## tetragonal Ti3MoCo2Cu2 intermetallic in P4mm, no. 99
HSE06 results
calculated bandgap energy: 0.00 eV